Simulation summary

When the (100) facet of LiMg6GaO8 [P4/mmm] is calculated with r²SCAN, the E_surf is 0.97 J/m^2.
When the (11-3) surface of Ca2InTaO6 [P21/c] is calculated with r²SCAN, the E_surf is 1.39 J/m^2.
We ran r2SCAN+rVV10 on the (20-1) facet of GeSi2Se6 [C2/c] and found that its E_surf is 0.33 J/m^2.
We ran r²SCAN on the (10-12) surface of Ho2RuIr3 [P63/mmc] and found that its E_surf is 2.06 J/m^2.
When the (110) surface of Ag2HgSiSe4 [Pc] is calculated with r2SCAN+rVV10, the E_surf is 0.31 J/m^2.
When the (001) facet of Sc2ZrN [Immm] is calculated with r2SCAN+rVV10, the E_surf is 1.55 J/m^2.
When the (100) facet of Mn3Ga [I4/mmm] is calculated with r²SCAN, the E_surf is 1.61 J/m^2.
We ran r²SCAN on the (321) facet of Zr6AuIn [Pm-3] and found that its E_surf is 1.85 J/m^2.
We ran r²SCAN on the (130) facet of FeZn2 [Cmcm] and found that its E_surf is 1.34 J/m^2.
When the (0001) facet of Mg2ZnAs2 [P3m1] is calculated with r2SCAN+rVV10, the E_surf is 0.79 J/m^2.
We ran r2SCAN+rVV10 on the (100) facet of BaGaBi2 [I4/mmm] and found that its E_surf is 0.48 J/m^2.
When the (010) facet of Ra3Ti2O7 [Fmm2] is calculated with r²SCAN, the E_surf is 0.32 J/m^2.
When the (100) facet of Sc8C5 [C2/m] is calculated with r2SCAN+rVV10, the E_surf is 1.49 J/m^2.
When the (111) facet of yellow-phase caesium tin iodide [Pnma] is calculated with r2SCAN+rVV10 (remark: perhaps lowered by a distortion), the E_surf is 0.22 J/m^2.
When the (11-20) facet of GaAlAsP [R3m] is calculated with r²SCAN, the E_surf is 0.85 J/m^2.
We ran r²SCAN on the (131) facet of Sr3Ag2In3 [Cmcm] (remark: perhaps lowered by a distortion) and found that its E_surf is 0.62 J/m^2.
When the (061) facet of Th2Cu2Sn [Cmmm] is calculated with r²SCAN, the E_surf is 1.26 J/m^2.
We ran r²SCAN on the (010) facet of Na2CN2 (sodium carbodiimide) [C2/m] and found that its E_surf is 0.35 J/m^2.
We ran r2SCAN+rVV10 on the (10-12) facet of 2H-tantalum disulphide [P63/mmc] and found that its E_surf is 0.82 J/m^2.
We ran GGA-PBEsol on the (11-21) facet of hexagonal Pd2Ge [P-62m] and found that its E_surf is 1.39 J/m^2.
We ran r2SCAN+D4 on the (11-20) facet of PtSeS [P3m1] and found that its E_surf is 1.32 J/m^2.
We ran r²SCAN on the (112) surface of PrPt3B [P4mm] and found that its E_surf is 1.42 J/m^2.
When the (01-12) facet of SrAlSiH [P3m1] is calculated with r²SCAN (remark: may be polar), the E_surf is 0.97 J/m^2.
When the (110) facet of K2MgTe2 [Ibam] is calculated with r2SCAN+rVV10, the E_surf is 0.30 J/m^2.